Calculated properties

compound, space group, system, functional, principal ¹⁷O hyperfine value (smallest in size) [MHz], principal ¹⁷O hyperfine value (middle in size) [MHz], principal ¹⁷O hyperfine value (largest in size) [MHz], core-polarization part of the isotropic ¹⁷O hyperfine coupling [MHz]
alpha-quartz SiO2, P3221, "Ge at the Si position neighboring the O self-interstitial, charge +2, spin 1, about C1 symmetry, nucleus: O with 1 O at 1.22 Å, part of the defect and with the most spin", HSE06, 73.2, -87.3, -102, 91.2